Computed values

Within harmonic transition-state theory on r2SCAN+rVV10//rev-vdW-DF2, the dissociation of adsorbed CH$_3$CH(CH$_3$)OH into adsorbed CH$_3$CH(CH$_2$)OH and H on O-precovered Ru(0001) (9.8 O atoms per nm²) (lateral cell area: 1.02 nm²) (remark: the same calculation in rev-vdW-DF2 missed its lab check on clean surfaces' barriers; the barrier may be too high, as the path starts above the reactants' lowest state; may be too fast, as any rise to the separated fragments isn't counted) is found to have a log10(k$_1$/s⁻¹), forward step, T = 200 °C of 2.7, a log10(k$_1$/s⁻¹), forward step, T = 300 °C of 4.2 and a log10(k$_1$/s⁻¹), forward step, T = 400 °C of 5.3.

Within harmonic transition-state theory on optB88-vdW//rev-vdW-DF2, the reaction Mo(CH2CHCHCH2)2* → Mo(CH2CHCHCH2)(CH2CHCHCH)* + H* on Mo(110) (remark: the same calculation in rev-vdW-DF2 missed its lab check on barriers) is found to have a log10(k$_1$/s⁻¹), forward step, T = 200 °C of 8.0, a log10(k$_1$/s⁻¹), forward step, T = 300 °C of 8.9, a log10(k$_1$/s⁻¹), forward step, T = 400 °C of 9.6 and a log10 of the reverse rate constant in s⁻¹ at 300 °C, per site at unit coverages of 5.1.

the reaction Ti(N(CH3)2)3(Cp)* → Ti(CH3NCH2)(N(CH3)2)2(Cp)* + H* on Si-terminated C54-TiSi2(111) precovered with 3.3 N(CH3)2 per nm² (lateral cell area: 1.82 nm²) was studied in harmonic transition-state theory on optB88-vdW//rev-vdW-DF2 (remark: the same calculation in rev-vdW-DF2 missed its lab check on clean surfaces' barriers; the surface itself rearranges; may be too fast, as any rise to the separated fragments isn't counted), where its log10(k$_1$/s⁻¹), forward step, T = 200 °C equals -1.2, its log10(k$_1$/s⁻¹), forward step, T = 300 °C equals 1.2, its log10(k$_1$/s⁻¹), forward step, T = 400 °C equals 2.9 and its log10 of the probability of reaction per impinging gas molecule at 300 °C, provided the layer does not block it equals -9.3.

ring cleavage of surface-bound cyclo[CCCHCHCH] to give the open-chain species CCHCHCHC* on Ir(100) was studied in harmonic transition-state theory on optB88-vdW//rev-vdW-DF2 (remark: the same calculation in rev-vdW-DF2 missed its lab check on barriers), where its log10(k$_1$/s⁻¹), forward step, T = 200 °C equals 5.8, its log10(k$_1$/s⁻¹), forward step, T = 300 °C equals 7.3, its log10(k$_1$/s⁻¹), forward step, T = 400 °C equals 8.3 and its log10(k_−1/s⁻¹), reverse step, T = 300 °C equals 4.1.